Al2CoRh (space group Fm-3m, #225) | TASK | density of states within about 0.4 eV of the Fermi level: 0.346 states/eV per atom
C8H10BrNO (space group P-1, #2) | GW (G0W0 from r²SCAN) | theoretical smallest direct gap: 5.525 eV
HfO2 (hafnium dioxide) (space group Pa-3, #205), keeping the PtO2 lattice | GW (G0W0 from PBEsol) | theoretical band gap: 5.78 eV; vs experimental value: unstrained HfO2 (monoclinic, P21/c): band gap 6.0 eV (approximate)
C4H8N10O8 (space group P-1, #2), P = 4.5 GPa | r²SCAN+D3(BJ) | hole mass (harmonic mean over directions): 3.292 m_e
ZnNi8 (space group I4/mmm, #139), uniaxial strain ∥ [110]: +2%, transverse dimensions constant | r2SCAN meta-GGA | density of states within about 0.2 eV of the Fermi level: 1.160 states/eV per atom | spin polarisation near the Fermi level: -70.59 % | largest spin moment on one atom: 0.627 μB
PbBaCl (space group R-3m, #166) | vdW-DF3-opt1 (remark: without LO-TO splitting) | top optical phonon: 169 cm-1
Ni2Ti3Si3Ge (space group Cm, #8) | PET-OMat-S (machine-learned potential) | shear modulus (Hill average): 67.82 GPa | Young's modulus (Hill average): 176.7 GPa | Poisson's ratio (Hill average): 0.303 | longitudinal speed of sound in a polycrystal: 6.600 km/s | transverse speed of sound in a polycrystal: 3.510 km/s | elastic Debye temperature: 484.4 K
Mn2Ga2S5 (space group P-3m1), spins ferromagnetic | vdW-DF-C09 | density of states within about 0.4 eV of the Fermi level: 0.247 states/eV per atom | spin polarisation near the Fermi level: 10.11 % | largest spin moment on one atom: 4.363 μB
SnTi7 (space group I4/mmm, #139) | GGA-PBEsol | bulk modulus: 112 GPa
RhCu4Al7 (space group Cmm2), at 16 GPa | GGA-PBEsol | volume: 12.8 Å³/atom
C18H16Cl2N4Pd (space group P-1), at 2 GPa | r2SCAN meta-GGA (remark: doubtful) | mean electron mass: 9.14 m_e
AlSn5Co6 (space group Cmmm, #65) | MACE-MPA-0 (machine-learned potential) | volume: 14.6 Å³/atom